According to MS2, ordered FeCo$_{2}$Si$_{0.75}$Ge$_{0.25}$ (Pm$\bar{3}$m) has a mean density of states in a window of roughly ±0.4 eV centred on E$_{F}$ of 0.640 states/eV per atom, a DOS spin polarization near E$_{F}$ of -48.88 % and a maximum site-projected spin moment of 2.933 μ_B.

According to HSE06+D3(BJ), a neutral vacancy on the sulfur sublattice (site 4 of 4) in ordered Hf$_{0.5}$Zr$_{0.5}$NbS$_{4}$ (C2/m) (24-atom cell) has a mean density of states in a window of roughly ±0.4 eV centred on E$_{F}$ of 0.398 states/eV per atom.